First-principles data

Compound & Space group & Method & Mean separation ⟨d⟩ between strontium and its 9 closest neighbors [angstrom] \\
\hline
ordered Ba$_{1.5}$Sr$_{0.5}$InGaO$_5$ & P1 & DFT-PBEsol & 2.798 \\